PET-OMat-S (machine-learned potential) run on trigonal Ga1 In4 N8 Sc3 in #156 finished: V/N = 15.0 Å³ per atom